DFT results

With r²SCAN, we obtain for Ti4ZnC2Bi in P-6m2, #187 a 11 component of the elastic stiffness tensor in Voigt notation of 263 GPa, a 12 component of the elastic stiffness tensor in Voigt notation of 92.3 GPa, a 13 component of the elastic stiffness tensor in Voigt notation of 58.8 GPa, a 33 component of the elastic stiffness tensor in Voigt notation of 202 GPa and a 44 component of the elastic stiffness tensor in Voigt notation of 61.6 GPa. With r²SCAN, we obtain for Zr4GeN2 in Cmcm a 44 component of the elastic stiffness tensor in Voigt notation of 79.5 GPa, a 55 component of the elastic stiffness tensor in Voigt notation of 121 GPa and a 66 component of the elastic stiffness tensor in Voigt notation of 135 GPa. Calculations on Er2O2Se in P-3m1 with r²SCAN yield a 11 component of the elastic stiffness tensor in Voigt notation of 215 GPa, a 12 component of the elastic stiffness tensor in Voigt notation of 89.6 GPa, a 13 component of the elastic stiffness tensor in Voigt notation of 78.0 GPa, a 33 component of the elastic stiffness tensor in Voigt notation of 224 GPa, a 44 component of the elastic stiffness tensor in Voigt notation of 84.6 GPa and a 14 component of the elastic stiffness tensor in Voigt notation of 2.5 GPa. With r2SCAN+rVV10, we obtain for C6H8O4 in P-1, #2 a 45 component of the elastic stiffness tensor in Voigt notation of -2.6 GPa, a 46 component of the elastic stiffness tensor in Voigt notation of 0.7 GPa and a 56 component of the elastic stiffness tensor in Voigt notation of -1.7 GPa. With r²SCAN, we obtain for AcOBr in P4/nmm, #129 a 11 component of the elastic stiffness tensor in Voigt notation of 121 GPa, a 12 component of the elastic stiffness tensor in Voigt notation of 43.2 GPa, a 13 component of the elastic stiffness tensor in Voigt notation of 40.3 GPa, a 33 component of the elastic stiffness tensor in Voigt notation of 51.8 GPa, a 44 component of the elastic stiffness tensor in Voigt notation of 31.0 GPa and a 66 component of the elastic stiffness tensor in Voigt notation of 52.2 GPa. With r²SCAN, we obtain for Sc2Rh3Au3 in Pmmm, #47 a 11 component of the elastic stiffness tensor in Voigt notation of 244 GPa, a 12 component of the elastic stiffness tensor in Voigt notation of 131 GPa, a 13 component of the elastic stiffness tensor in Voigt notation of 144 GPa, a 22 component of the elastic stiffness tensor in Voigt notation of 243 GPa, a 23 component of the elastic stiffness tensor in Voigt notation of 142 GPa and a 33 component of the elastic stiffness tensor in Voigt notation of 242 GPa. Calculations on BaCaSn3 in Cmce, #64 with r²SCAN yield a 11 component of the elastic stiffness tensor in Voigt notation of 65.9 GPa, a 12 component of the elastic stiffness tensor in Voigt notation of 22.5 GPa, a 13 component of the elastic stiffness tensor in Voigt notation of 18.9 GPa, a 22 component of the elastic stiffness tensor in Voigt notation of 52.0 GPa, a 23 component of the elastic stiffness tensor in Voigt notation of 19.0 GPa and a 33 component of the elastic stiffness tensor in Voigt notation of 65.7 GPa. With r²SCAN, we obtain for YBiO4 in P21/c, #14 a 44 component of the elastic stiffness tensor in Voigt notation of 72.2 GPa, a 55 component of the elastic stiffness tensor in Voigt notation of 61.8 GPa, a 66 component of the elastic stiffness tensor in Voigt notation of 25.0 GPa, a 15 component of the elastic stiffness tensor in Voigt notation of 29.5 GPa, a 25 component of the elastic stiffness tensor in Voigt notation of 23.5 GPa and a 35 component of the elastic stiffness tensor in Voigt notation of 10.4 GPa. With r2SCAN+rVV10, we obtain for Sn2OF2 in P21/m, #11 (remark: elastically unstable) a 44 component of the elastic stiffness tensor in Voigt notation of -7.4 GPa, a 55 component of the elastic stiffness tensor in Voigt notation of 10.4 GPa, a 66 component of the elastic stiffness tensor in Voigt notation of 11.9 GPa, a 15 component of the elastic stiffness tensor in Voigt notation of -6.2 GPa, a 25 component of the elastic stiffness tensor in Voigt notation of -9.6 GPa and a 35 component of the elastic stiffness tensor in Voigt notation of -5.3 GPa. Calculations on Zr2TaMo3 in R-3m, #166 with r²SCAN yield a 11 component of the elastic stiffness tensor in Voigt notation of 280 GPa, a 12 component of the elastic stiffness tensor in Voigt notation of 150 GPa, a 13 component of the elastic stiffness tensor in Voigt notation of 135 GPa, a 33 component of the elastic stiffness tensor in Voigt notation of 286 GPa, a 44 component of the elastic stiffness tensor in Voigt notation of 58.3 GPa and a 14 component of the elastic stiffness tensor in Voigt notation of 3.4 GPa. Calculations on C16H12BrNO in P-1, #2 with r2SCAN+rVV10 yield a 45 component of the elastic stiffness tensor in Voigt notation of 3.0 GPa, a 46 component of the elastic stiffness tensor in Voigt notation of -0.4 GPa and a 56 component of the elastic stiffness tensor in Voigt notation of 0.9 GPa. Calculations on AgTaMoO6 in P-31c, #163 with r²SCAN yield a 11 component of the elastic stiffness tensor in Voigt notation of 222 GPa, a 12 component of the elastic stiffness tensor in Voigt notation of 147 GPa, a 13 component of the elastic stiffness tensor in Voigt notation of 36.9 GPa, a 33 component of the elastic stiffness tensor in Voigt notation of 69.0 GPa, a 44 component of the elastic stiffness tensor in Voigt notation of 15.1 GPa and a 15 component of the elastic stiffness tensor in Voigt notation of 1.1 GPa.